Computed values

At the DFT (PBEsol) level, TaNbTi2C2 (P3m1) shows a lowest optical phonon at the zone centre (negative if imaginary) of -83.84 cm⁻¹.
According to PET-MAD-S 1.6 (machine-learned potential), CuGaSn (P4/nmm) has a lowest optical phonon at the zone centre (negative if imaginary) of 62.98 cm⁻¹.
According to DFT (r2SCAN), YCrF6 (Fm-3m) (keeping the YTiF6 lattice) has a lowest optical phonon at the zone centre (negative if imaginary) of 71.30 cm⁻¹.
At the PET-MAD-S 1.6 (machine-learned potential) level, BaZn2SiGe (Imm2) shows a lowest optical phonon at the zone centre (negative if imaginary) of 40.76 cm⁻¹.
At the SevenNet-0+D3(BJ) (machine-learned potential) level, ordered Hf0.25Zr0.75Br2 (R3m) shows a lowest optical phonon at the zone centre (negative if imaginary) of 27.91 cm⁻¹.
At the DFT (PBEsol) level, NbTi3Sb2P2 (P3m1) (+3% uniaxial strain along [0001], other dimensions held) shows a lowest optical phonon at the zone centre (negative if imaginary) of 92.81 cm⁻¹.
According to PET-MAD-S 1.6 (machine-learned potential), PbSi3Ge4 (R3m) (remark: metallic, and in good metals electrons carry most of the heat; the lattice part leaves out scattering by electrons, so may be too high) has a lowest optical phonon at the zone centre (negative if imaginary) of 37.10 cm⁻¹, a mean lattice thermal conductivity at 300 K of 14.79 W/(m K), a lattice thermal conductivity across the c axis at 300 K of 20.23 W/(m K), a lattice thermal conductivity along the c axis at 300 K of 3.915 W/(m K) and a mean lattice thermal conductivity at 300 K with a single isotope of each element of 17.44 W/(m K).
At the DFT (r2SCAN) level, Sc2MnAuC (P4/mmm) (at a pressure of 4 GPa) (remark: not the ground state) shows a lowest optical phonon at the zone centre (negative if imaginary) of 80.30 cm⁻¹.
According to DFT (PBEsol), SrHfSi2O7 (Cmcm) has a lowest optical phonon at the zone centre (negative if imaginary) of 55.02 cm⁻¹, a mean electronic relative permittivity of 3.227 and a long-wavelength refractive index (mean over directions) of 1.796.
According to PET-OMat-S (machine-learned potential), In3BSbAs3 (Amm2) has a lowest optical phonon at the zone centre (negative if imaginary) of 39.18 cm⁻¹.
At the PET-OMat-S (machine-learned potential) level, Ta2Nb (P4/nmm) shows a lowest optical phonon at the zone centre (negative if imaginary) of 45.49 cm⁻¹.
At the hybrid DFT (HSE06) level, MgZnSi2As4 (Pc) shows a lowest optical phonon at the zone centre (negative if imaginary) of 62.17 cm⁻¹.